| formula | case | theory | remark | result |
|---|---|---|---|---|
| β-Si3N4(0001) with 6.0 Cl per nm² and 6.0 NH per nm² | recoil ejection of N from the surface, PKA: N with 3 N–Si bonds to the surface, depth from topmost atom: 1.73 Å, direction: outward normal, cell: 1.50 nm², temperature: 0 K | r2SCAN | - | mean N–Si anchoring bond length, pre-kick 1.71 Å; net Bader charge of the kicked nitrogen atom prior to recoil -2.30 e; mean Bader charge on the bonded Si neighbors before the kick 3.04 e |
| the gas-phase protolysis BBr2F + HF → BBrF2 + HBr | - | transition-state theory with Eckart tunneling on PW6B95-D3(BJ)//ωB97X-D3(BJ) | the same calculation in ωB97M-V missed its lab check on rates | common logarithm of the high-pressure limiting rate coefficient in cm³ molecule⁻¹ s⁻¹ at 100 °C -19.4; common logarithm of the high-pressure limiting rate coefficient in cm³ molecule⁻¹ s⁻¹ at 200 °C -18.1; common logarithm of the high-pressure limiting rate coefficient in cm³ molecule⁻¹ s⁻¹ at 300 °C -17.1; common logarithm of the high-pressure limiting rate coefficient in cm³ molecule⁻¹ s⁻¹ at 400 °C -16.4 |
| hafnium(IV) oxide | recoil event initiated on the hafnium sublattice, baddeleyite-type P2_1/c (a < b < c, β = 99°), 7-fold coordinated by O, 192 atoms, T = 0 K, PKA direction [-1 -0.09 0.02], 47° from the direction toward a bonded neighbour, passing 0.8 Å from the O atom 3.5 Å ahead, one run at E_PKA = 51.4 eV | RPBE on r²SCAN geometries | not checked against measurements | excess energy of the relaxed damaged cell over the undamaged cell 11.76 eV |
| amorphous phase of In-Ga-Zn-O with 5:1:6 cation stoichiometry | In atom (bonded to 6 O; 2.89 Å from the defect) at two interstitial H from a split H2 (charge 0; as one H on metal and a hydroxyl; the metals nearest to either H are Zn at 1.7 Å, Zn at 1.8 Å, In at 2.7 Å, Zn at 2.7 Å and Zn at 2.7 Å) | HSE06 on r²SCAN geometries | such values missed their lab check, which had only other elements; a learned potential made the glass | C_Q(¹¹⁵In) -145 MHz |
| Si(100)-(2×1), with one H on each dimer atom | band of the symmetric stretch of H bonded to Ru and Si (mixed with the antisymmetric stretch of H bonded to Ru and Si; one mode per cell) at the reacting site after the step Si-H* + Ru(EtCp)(dmpd) → Si-Ru(EtCp)* + Hdmpd (dmpd = 2,4-dimethylpentadienyl), 1.2 nm² cell | rev-vdW-DF2 | not checked against measurements; the product may have lower forms | IIR per cell (E ⊥ surface) 6.3 km/mol |
| Ge(111), with one H on each top Ge atom | etch step (*Ge)SiH3 + HCl(g) → *GeH + SiH3Cl(g) (HCl breaking the last Si-Ge back bond), 1.25 nm² cell | r²SCAN+rVV10 | its k-points omit Γ, so the gap may be too wide | highest occupied level of the slab relative to the vacuum level before reaction -4.67 eV; E_LUMO − E_vac of the slab before reaction -3.19 eV; highest occupied orbital energy ε_HOMO of the slab relative to E_vac (post-step, any volatile product removed) -4.69 eV |
| added aluminum atom in borosilicate glass with B:Si = 4:15 | q = +1, mean over supercells | r2SCAN | not checked against measurements; the glass is a bond-switching model | migration barrier over 10 Å from the lowest-energy site 2.37 eV |
| reaction Ru(cymene)* + O* → Ru(cyclo[C(CH(CH3)2)CHCHC(CH2)CHCH])* + OH* on Ru(0001) | cymene: p-cymene | harmonic transition-state theory on rev-vdW-DF2 | this method missed its lab check on barriers; an adsorbate's ring lies on the surface, and has nearly left its metal; no saddle, and the path may rise further | 300 °C reverse rate constant per site at unit coverages, log10(k/s⁻¹) 2.1 |